Calculated properties

With DFT (r2SCAN), we obtain for a neutral Br-on-Cl antisite in Tl2SeCl2Br4 (space group I4/m) (36-atom cell, from the pure elements) (remark: doubtful: it includes the strain energy of another functional's geometry) an E_form of 0.27 eV.